Simulation summary

hexagonal indium(II) telluride (InTe) (P6₃/mmc), P incorporated on the Te sublattice, 1 out of 16 / PBE+D3(BJ) (remark: doubtful) / substitution energy E_sub: 0.99 eV
trigonal ZrTi₂S₆ (P3̄m1), Br incorporated on the S sublattice (site 2 of 3), 16.7% Br doping / rev-vdW-DF2 / length of lattice vector a: 3.464 angstrom / cell length c: 17.55 angstrom / ⟨dNN⟩ (dopant site, 3-fold coordination): 2.757 angstrom / ΔV_atom/V_atom: 1.377 %
BeGePAs (R3m) / PBE+D3(BJ) / density of states N(E) averaged over approximately EF ± 0.4 eV: 0.089 states/eV per atom
orthorhombic ZrTiN (Pmn2₁), (100) surface plane, 7.8-Å-thick slab / DFT-LDA / average nearest-neighbour interatomic distance: 2.036 angstrom / distance between the top and bottom atomic planes of the slab: 6.220 angstrom / min. internuclear distance: 1.921 angstrom
cubic BaSrTiZrO₆ (F4̄3m), N incorporated on the O sublattice, 16.7% N doping / DFT (PBE) / total spin magnetic moment of the cell: 1 Bohr magnetons / maximum atom-resolved spin moment: 0.263 Bohr magnetons
tetragonal BaSrTiO₄ (I4mm) / r2SCAN meta-GGA (remark: doubtful) / harmonic mean of the directional hole effective masses: 1.408 m_0
rutile tungsten(IV) oxide / DFT (PBE) / density of states N(E) averaged over approximately EF ± 0.2 eV: 0.245 states/eV per atom
copper (Cu), substitutional Pd, 1 out of 27 / MACE-MPA-0 (machine-learned potential) / substitution energy E_sub: -0.37 eV
Ge₂TeSe, nanosheet / DFT (PBE) / E_vac − E_CBM: 3.37 eV
tetragonal W₃MoO₁₂ (P4), vanadium incorporated on the W sublattice (site 1 of 3), 1 out of 6 / DFT (PBEsol) (remark: doubtful) / theoretical largest spacing between adjacent energy levels near the Fermi level: 0.245 eV
Ge3Si (P3m1), (11-20) surface, 6.0 Å film, hydrogen-capped / r2SCAN meta-GGA / E_vac − E_VBM: 5.21 eV
CsK3Se5S (P1) / PET-OMAD-S+D3(BJ) (machine-learned potential) / compression modulus: 23 GPa